{"formula": "a shorted capacitor of wurtzite AlN (0001) between Al(111) electrodes", "case": "10 cation planes thick, fcc Al strained to fit the film, abrupt single-domain model", "xc": "RPBE on r²SCAN+rVV10 geometries", "remark": "the same calculation in HSE06 missed its lab check; an electrode reconstructed", "electron barrier height for polarization directed away from the interface [eV]": 1.91, "n-type SBH (polarization into the interface) [eV]": 1.98, "p-type SBH (polarization away from the interface) [eV]": 2.43, "hole barrier Φh at the interface with positive bound polarization charge [eV]": 2.35}
{"formula": "polar Pca2_1 HfO2(001) slab between the (111) faces of two palladium electrodes shorted together", "case": "8 cation planes thick, fcc Pd strained to fit the film, abrupt single-domain model, polarization counted from cubic fluorite", "xc": "PBEsol with a finer k-mesh on r²SCAN+rVV10 geometries", "remark": "the same calculation in HSE06 missed its lab check; the electrode is strained by up to 5.3%; an electrode reconstructed", "electron barrier height for polarization directed away from the interface [eV]": 2.51, "n-type SBH (polarization into the interface) [eV]": 2.88, "p-type SBH (polarization away from the interface) [eV]": 1.91, "hole barrier Φh at the interface with positive bound polarization charge [eV]": 1.54}
{"formula": "shorted capacitor of (0001)-oriented wurtzite-type AlN with (001)-oriented, NbO2-terminated SrNbO3 electrodes", "case": "8 cation planes thick, cubic perovskite SrNbO3 strained to fit the film, abrupt single-domain model", "xc": "r²SCAN+rVV10", "remark": "the same calculation in HSE06 missed its lab check; the electrode is strained by up to 5.7%; an electrode reconstructed", "electron barrier height for polarization directed away from the interface [eV]": 2.44, "n-type SBH (polarization into the interface) [eV]": 2.04, "p-type SBH (polarization away from the interface) [eV]": 2.47, "hole barrier Φh at the interface with positive bound polarization charge [eV]": 2.88}
{"formula": "shorted metal-ferroelectric-metal structure of Pca2_1 HfO2(001) with N-terminated TaN(111) as top and bottom electrodes", "case": "8 cation planes thick, rock-salt TaN strained to fit the film, abrupt single-domain model, polarization counted from cubic fluorite", "xc": "PBEsol on r²SCAN+rVV10 geometries", "remark": "the same calculation in HSE06 missed its lab check; an electrode reconstructed", "electron barrier height for polarization directed away from the interface [eV]": 1.49, "n-type SBH (polarization into the interface) [eV]": 2.90, "p-type SBH (polarization away from the interface) [eV]": 3.00, "hole barrier Φh at the interface with positive bound polarization charge [eV]": 1.60}
{"formula": "shorted MIM capacitor with a wurtzite AlN(0001) dielectric and Ag(110) electrodes", "case": "8 cation planes thick, fcc Ag strained to fit the film, abrupt single-domain model", "xc": "PBEsol with a finer k-mesh on r²SCAN+rVV10 geometries", "remark": "the same calculation in HSE06 missed its lab check; the electrode is strained by up to 7.0%; an electrode reconstructed", "electron barrier height for polarization directed away from the interface [eV]": 3.44, "n-type SBH (polarization into the interface) [eV]": 2.15, "p-type SBH (polarization away from the interface) [eV]": 0.74, "hole barrier Φh at the interface with positive bound polarization charge [eV]": 2.03}
{"formula": "(0001)-oriented wurtzite AlN between short-circuited oxygen-terminated IrO2(100) electrodes", "case": "8 cation planes thick, rutile IrO2 strained to fit the film, single domain", "xc": "PBEsol on r²SCAN+rVV10 geometries", "remark": "the same calculation in HSE06 missed its lab check; an electrode reconstructed; an interface reacted", "electron barrier height for polarization directed away from the interface [eV]": 2.99, "n-type SBH (polarization into the interface) [eV]": 2.76, "p-type SBH (polarization away from the interface) [eV]": 1.22, "hole barrier Φh at the interface with positive bound polarization charge [eV]": 1.45}
{"formula": "ferroelectric t-PbTiO3(001) (P4mm) between (001)-oriented platinum plates with no voltage across them", "case": "17 cation planes thick, ending in PbO, fcc Pt strained to fit the film, abrupt single-domain model, with Ca in place of all the outermost cations at its top interface, polarized away from the top interface", "xc": "PBEsol on r²SCAN+rVV10 geometries", "remark": "the same calculation in HSE06 missed its lab check", "electron barrier height for polarization directed away from the interface [eV]": 1.26, "n-type SBH (polarization into the interface) [eV]": 0.83, "p-type SBH (polarization away from the interface) [eV]": 0.40, "hole barrier Φh at the interface with positive bound polarization charge [eV]": 0.84}
{"formula": "ferroelectric t-PbZr0.5Ti0.5O3(001) (P4mm) between (001)-oriented silver plates with no voltage across them", "case": "17 cation planes thick, ending in (Zr,Ti)O2, ordered alloy, fcc Ag strained to fit the film, abrupt single-domain model", "xc": "HSE06 band edges on the r²SCAN+rVV10 line-up", "remark": "this method missed its lab check; sensitive to the k-mesh; a band edge is near the Fermi level in r2SCAN+rVV10, so carriers may spill into the film", "electron barrier height for polarization directed away from the interface [eV]": 2.10, "n-type SBH (polarization into the interface) [eV]": 0.51, "p-type SBH (polarization away from the interface) [eV]": 1.45, "hole barrier Φh at the interface with positive bound polarization charge [eV]": 3.04}
{"formula": "polar Pca2_1 Hf0.5Zr0.5O2(001) slab between the (110) faces of two tungsten electrodes shorted together", "case": "8 cation planes thick, ordered alloy, bcc W strained to fit the film, abrupt single-domain model, polarization counted from cubic fluorite, with 1/2 O removed and 1/2 F added for each outermost cation at its top interface, polarized toward the top interface", "xc": "PBEsol on r²SCAN+rVV10 geometries", "remark": "the same calculation in HSE06 missed its lab check", "electron barrier height for polarization directed away from the interface [eV]": 1.39, "n-type SBH (polarization into the interface) [eV]": 1.47, "p-type SBH (polarization away from the interface) [eV]": 2.66, "hole barrier Φh at the interface with positive bound polarization charge [eV]": 2.58}
{"formula": "a shorted capacitor of polar (Pca21) Hf0.5Zr0.5O2 (001) between O-ended RuO2(100) electrodes", "case": "8 cation planes thick, ordered alloy, rutile RuO2 strained to fit the film, abrupt single-domain model, polarization counted from cubic fluorite", "xc": "PBEsol with a finer k-mesh on r²SCAN+rVV10 geometries", "remark": "the same calculation in HSE06 missed its lab check; sensitive to spin; the film became distorted at an interface", "electron barrier height for polarization directed away from the interface [eV]": 3.22, "n-type SBH (polarization into the interface) [eV]": 1.77, "p-type SBH (polarization away from the interface) [eV]": 0.79, "hole barrier Φh at the interface with positive bound polarization charge [eV]": 2.24}
{"formula": "shorted MIM capacitor with a wurtzite Al0.67Sc0.33N(0001) dielectric and Pt(111) electrodes", "case": "6 cation planes thick, ordered alloy with zigzag chains of the rarer cation, fcc Pt strained to fit the film, abrupt single-domain model", "xc": "TASK on r²SCAN+rVV10 geometries", "remark": "the same calculation in HSE06 missed its lab check; the film is so thin that its interfaces distort its middle", "electron barrier height for polarization directed away from the interface [eV]": 2.48, "n-type SBH (polarization into the interface) [eV]": 2.70, "p-type SBH (polarization away from the interface) [eV]": 1.52, "hole barrier Φh at the interface with positive bound polarization charge [eV]": 1.30}
{"formula": "a shorted capacitor of polar (Pca21) HfO2 (001) between O-ended IrO2(100) electrodes", "case": "8 cation planes thick, rutile IrO2 strained to fit the film, abrupt single-domain model, polarization counted from cubic fluorite", "xc": "RPBE on r²SCAN+rVV10 geometries", "remark": "the same calculation in HSE06 missed its lab check; the electrode is strained by up to 5.1%; the film became distorted at an interface", "electron barrier height for polarization directed away from the interface [eV]": 3.60, "n-type SBH (polarization into the interface) [eV]": 1.82, "p-type SBH (polarization away from the interface) [eV]": 0.93, "hole barrier Φh at the interface with positive bound polarization charge [eV]": 2.72}
{"formula": "SrMoO3/t-KNbO3 (P4mm)/SrMoO3 (001) junction with SrO-terminated electrodes at zero bias (short circuit)", "case": "17 cation planes thick, ending in NbO2, cubic perovskite SrMoO3 strained to fit the film, abrupt single-domain model", "xc": "PBEsol with a finer k-mesh on r²SCAN+rVV10 geometries", "remark": "the same calculation in HSE06 missed its lab check; sensitive to the k-mesh; carriers spilled into the film in r2SCAN+rVV10, so barriers and fields reflect a pinned band edge, not the interface; rough, as the potential in the film isn't linear", "electron barrier height for polarization directed away from the interface [eV]": -0.31, "n-type SBH (polarization into the interface) [eV]": -0.37, "p-type SBH (polarization away from the interface) [eV]": 1.83, "hole barrier Φh at the interface with positive bound polarization charge [eV]": 1.89}
{"formula": "a shorted capacitor of wurtzite AlN (0001) between Zr(0001) electrodes", "case": "8 cation planes thick, hcp Zr strained to fit the film, single domain", "xc": "HSE06 band edges on the r²SCAN+rVV10 line-up", "remark": "this method missed its lab check; an electrode reconstructed; an interface reacted", "electron barrier height for polarization directed away from the interface [eV]": 2.30, "n-type SBH (polarization into the interface) [eV]": 2.83, "p-type SBH (polarization away from the interface) [eV]": 3.38, "hole barrier Φh at the interface with positive bound polarization charge [eV]": 2.86}
{"formula": "SrRuO3/t-PbTiO3 (P4mm)/SrRuO3 (001) junction with SrO-terminated electrodes at zero bias (short circuit)", "case": "9 cation planes thick, ending in TiO2, cubic perovskite SrRuO3 strained to fit the film, abrupt single-domain model, polarity named as it started", "xc": "LDA on r²SCAN+rVV10 geometries", "remark": "the same calculation in HSE06 missed its lab check; the film is so thin that its interfaces distort its middle; the film lost most of its polarization as it relaxed; sensitive to spin", "electron barrier height for polarization directed away from the interface [eV]": 0.47, "n-type SBH (polarization into the interface) [eV]": 0.44, "p-type SBH (polarization away from the interface) [eV]": 0.95, "hole barrier Φh at the interface with positive bound polarization charge [eV]": 0.98}
{"formula": "(0001)-oriented wurtzite GaN between short-circuited niobium-terminated NbN(111) electrodes", "case": "8 cation planes thick, rock-salt NbN strained to fit the film, single domain", "xc": "HSE06 band edges on the r²SCAN+rVV10 line-up", "remark": "this method missed its lab check; an interface reacted; a band edge is near the Fermi level in r2SCAN+rVV10, so carriers may spill into the film; in GaN, electron barriers came out too high and hole barriers too low", "electron barrier height for polarization directed away from the interface [eV]": 1.02, "n-type SBH (polarization into the interface) [eV]": 0.56, "p-type SBH (polarization away from the interface) [eV]": 2.25, "hole barrier Φh at the interface with positive bound polarization charge [eV]": 2.72}
{"formula": "a shorted capacitor of wurtzite AlN (0001) between NiAl(110) electrodes", "case": "8 cation planes thick, CsCl-type NiAl strained to fit the film, abrupt single-domain model", "xc": "LDA on r²SCAN+rVV10 geometries", "remark": "the same calculation in HSE06 missed its lab check; the electrode is strained by up to 6.0%", "electron barrier height for polarization directed away from the interface [eV]": 1.98, "n-type SBH (polarization into the interface) [eV]": 2.37, "p-type SBH (polarization away from the interface) [eV]": 2.35, "hole barrier Φh at the interface with positive bound polarization charge [eV]": 1.96}
{"formula": "a shorted capacitor of tetragonal (P4mm) PbTiO3 (001) between Ir-ended IrAl(001) electrodes", "case": "17 cation planes thick, ending in TiO2, CsCl-type IrAl strained to fit the film, abrupt single-domain model", "xc": "PBEsol with a finer k-mesh on r²SCAN+rVV10 geometries", "remark": "the same calculation in HSE06 missed its lab check; the electrode is strained by up to 8.3%; carriers spilled into the film in r2SCAN+rVV10, so barriers and fields reflect a pinned band edge, not the interface", "electron barrier height for polarization directed away from the interface [eV]": 0.55, "n-type SBH (polarization into the interface) [eV]": -0.18, "p-type SBH (polarization away from the interface) [eV]": 1.10, "hole barrier Φh at the interface with positive bound polarization charge [eV]": 1.84}
{"formula": "shorted MIM capacitor with a wurtzite ZnO(0001) dielectric and Rh(111) electrodes", "case": "8 cation planes thick, fcc Rh strained to fit the film, abrupt single-domain model", "xc": "PBEsol with a finer k-mesh on r²SCAN+rVV10 geometries", "remark": "the same calculation in HSE06 missed its lab check; carriers spilled into the film in r2SCAN+rVV10, so barriers and fields reflect a pinned band edge, not the interface", "electron barrier height for polarization directed away from the interface [eV]": -0.57, "n-type SBH (polarization into the interface) [eV]": 0.06, "p-type SBH (polarization away from the interface) [eV]": 1.28, "hole barrier Φh at the interface with positive bound polarization charge [eV]": 0.64}
{"formula": "ferroelectric t-PbTiO3(001) (P4mm) between (001)-oriented iridium plates with no voltage across them", "case": "17 cation planes thick, ending in PbO, fcc Ir strained to fit the film, abrupt single-domain model", "xc": "LDA on r²SCAN+rVV10 geometries", "remark": "the same calculation in HSE06 missed its lab check", "electron barrier height for polarization directed away from the interface [eV]": 0.60, "n-type SBH (polarization into the interface) [eV]": 0.74, "p-type SBH (polarization away from the interface) [eV]": 1.05, "hole barrier Φh at the interface with positive bound polarization charge [eV]": 0.91}
{"formula": "RuAl(001)/PbTiO3(001)/RuAl(001) capacitor (P4mm film, Ru-terminated electrodes) under short-circuit boundary conditions", "case": "17 cation planes thick, ending in PbO, CsCl-type RuAl strained to fit the film, abrupt single-domain model", "xc": "LDA on r²SCAN+rVV10 geometries", "remark": "the same calculation in HSE06 missed its lab check; the electrode is strained by up to 8.0%; a band edge may be pinned at the Fermi level", "electron barrier height for polarization directed away from the interface [eV]": 0.28, "n-type SBH (polarization into the interface) [eV]": 0.39, "p-type SBH (polarization away from the interface) [eV]": 1.38, "hole barrier Φh at the interface with positive bound polarization charge [eV]": 1.27}
{"formula": "ferroelectric t-BaTiO3(001) (P4mm) between (001)-oriented platinum plates with no voltage across them", "case": "13 cation planes thick, ending in BaO, fcc Pt strained to fit the film, abrupt single-domain model", "xc": "TASK on r²SCAN+rVV10 geometries", "remark": "the same calculation in HSE06 missed its lab check", "electron barrier height for polarization directed away from the interface [eV]": 0.76, "n-type SBH (polarization into the interface) [eV]": 1.23, "p-type SBH (polarization away from the interface) [eV]": 1.88, "hole barrier Φh at the interface with positive bound polarization charge [eV]": 1.40}
{"formula": "polar orthorhombic HfO2(001) thin film (space group Pca2_1) with silicon-terminated CoSi2(001) top and bottom electrodes shorted together", "case": "8 cation planes thick, fluorite-type CoSi2 strained to fit the film, abrupt single-domain model, polarization counted from cubic fluorite", "xc": "TASK on r²SCAN+rVV10 geometries", "remark": "the same calculation in HSE06 missed its lab check; the electrode is strained by up to 5.6%", "electron barrier height for polarization directed away from the interface [eV]": 2.37, "n-type SBH (polarization into the interface) [eV]": 2.30, "p-type SBH (polarization away from the interface) [eV]": 3.44, "hole barrier Φh at the interface with positive bound polarization charge [eV]": 3.52}
{"formula": "shorted capacitor of (0001)-oriented wurtzite-type AlN with (001)-oriented, NiO2-terminated LaNiO3 electrodes", "case": "8 cation planes thick, cubic perovskite LaNiO3 strained to fit the film, single domain", "xc": "PBEsol with a finer k-mesh on r²SCAN+rVV10 geometries", "remark": "the same calculation in HSE06 missed its lab check; an electrode reconstructed; an interface reacted; sensitive to spin", "electron barrier height for polarization directed away from the interface [eV]": 2.82, "n-type SBH (polarization into the interface) [eV]": 2.97, "p-type SBH (polarization away from the interface) [eV]": 1.41, "hole barrier Φh at the interface with positive bound polarization charge [eV]": 1.26}
{"formula": "RuAl(001)/KNbO3(001)/RuAl(001) capacitor (P4mm film, Ru-terminated electrodes) under short-circuit boundary conditions", "case": "17 cation planes thick, ending in NbO2, CsCl-type RuAl strained to fit the film, abrupt single-domain model", "xc": "RPBE on r²SCAN+rVV10 geometries", "remark": "the same calculation in HSE06 missed its lab check; the electrode is strained by up to 5.8%; sensitive to the k-mesh; carriers spilled into the film in r2SCAN+rVV10, so barriers and fields reflect a pinned band edge, not the interface", "electron barrier height for polarization directed away from the interface [eV]": 0.36, "n-type SBH (polarization into the interface) [eV]": -0.41, "p-type SBH (polarization away from the interface) [eV]": 1.27, "hole barrier Φh at the interface with positive bound polarization charge [eV]": 2.05}
{"formula": "polar Pca2_1 Hf0.5Zr0.5O2(111) slab between the (0001) faces of two ruthenium electrodes shorted together", "case": "6 cation planes thick, ordered alloy, hcp Ru strained to fit the film, abrupt single-domain model, polarization counted from cubic fluorite, with Al in place of all the outermost cations and 1/2 O removed for each outermost cation at its top interface, polarized away from the top interface", "xc": "HSE06 band edges on the r²SCAN+rVV10 line-up", "remark": "this method missed its lab check", "electron barrier height for polarization directed away from the interface [eV]": 2.37, "n-type SBH (polarization into the interface) [eV]": 2.41, "p-type SBH (polarization away from the interface) [eV]": 3.35, "hole barrier Φh at the interface with positive bound polarization charge [eV]": 3.31}
{"formula": "WZ AlN(0001) between Ti-terminated TiB2(0001) plates with no voltage across them", "case": "8 cation planes thick, AlB2-type TiB2 strained to fit the film, abrupt single-domain model", "xc": "HSE06 band edges on the r²SCAN+rVV10 line-up", "remark": "this method missed its lab check", "electron barrier height for polarization directed away from the interface [eV]": 0.80, "n-type SBH (polarization into the interface) [eV]": 2.75, "p-type SBH (polarization away from the interface) [eV]": 4.92, "hole barrier Φh at the interface with positive bound polarization charge [eV]": 2.97}
{"formula": "a shorted capacitor of polar (Pca21) Hf0.5Zr0.5O2 (111) between Pt(111) electrodes", "case": "6 cation planes thick, ordered alloy, fcc Pt strained to fit the film, abrupt single-domain model, polarization counted from cubic fluorite", "xc": "TASK on r²SCAN+rVV10 geometries", "remark": "the same calculation in HSE06 missed its lab check; an electrode reconstructed", "electron barrier height for polarization directed away from the interface [eV]": 2.86, "n-type SBH (polarization into the interface) [eV]": 2.86, "p-type SBH (polarization away from the interface) [eV]": 2.45, "hole barrier Φh at the interface with positive bound polarization charge [eV]": 2.46}
{"formula": "shorted metal-ferroelectric-metal structure of Pca2_1 Hf0.5Zr0.5O2(001) with Hf-terminated HfN(111) as top and bottom electrodes", "case": "8 cation planes thick, ordered alloy, rock-salt HfN strained to fit the film, abrupt single-domain model, polarization counted from cubic fluorite", "xc": "LDA on r²SCAN+rVV10 geometries", "remark": "the same calculation in HSE06 missed its lab check; the electrode is strained by up to 5.3%; the film became distorted at an interface", "electron barrier height for polarization directed away from the interface [eV]": 0.69, "n-type SBH (polarization into the interface) [eV]": 0.43, "p-type SBH (polarization away from the interface) [eV]": 3.28, "hole barrier Φh at the interface with positive bound polarization charge [eV]": 3.54}
{"formula": "ferroelectric t-BaTiO3(001) (P4mm) between (001)-oriented aluminum plates with no voltage across them", "case": "17 cation planes thick, ending in BaO, fcc Al strained to fit the film, abrupt single-domain model", "xc": "r²SCAN+rVV10", "remark": "the same calculation in HSE06 missed its lab check; an electrode reconstructed; sensitive to spin; carriers spilled into the film in r2SCAN+rVV10, so barriers and fields reflect a pinned band edge, not the interface; rough, as the potential in the film isn't linear", "electron barrier height for polarization directed away from the interface [eV]": -0.38, "n-type SBH (polarization into the interface) [eV]": -0.40, "p-type SBH (polarization away from the interface) [eV]": 2.56, "hole barrier Φh at the interface with positive bound polarization charge [eV]": 2.57}
{"formula": "ferroelectric t-KNbO3(001) (P4mm) between (001)-oriented rhodium plates with no voltage across them", "case": "17 cation planes thick, ending in KO, fcc Rh strained to fit the film, abrupt single-domain model", "xc": "LDA on r²SCAN+rVV10 geometries", "remark": "the same calculation in HSE06 missed its lab check; a band edge is near the Fermi level in r2SCAN+rVV10, so carriers may spill into the film", "electron barrier height for polarization directed away from the interface [eV]": 0.58, "n-type SBH (polarization into the interface) [eV]": 0.00, "p-type SBH (polarization away from the interface) [eV]": 0.94, "hole barrier Φh at the interface with positive bound polarization charge [eV]": 1.52}
{"formula": "shorted MIM capacitor with a wurtzite GaN(0001) dielectric and Rh(111) electrodes", "case": "8 cation planes thick, fcc Rh strained to fit the film, abrupt single-domain model", "xc": "LDA on r²SCAN+rVV10 geometries", "remark": "the same calculation in HSE06 missed its lab check; in GaN, electron barriers came out too high and hole barriers too low", "electron barrier height for polarization directed away from the interface [eV]": 1.04, "n-type SBH (polarization into the interface) [eV]": 1.20, "p-type SBH (polarization away from the interface) [eV]": 0.93, "hole barrier Φh at the interface with positive bound polarization charge [eV]": 0.76}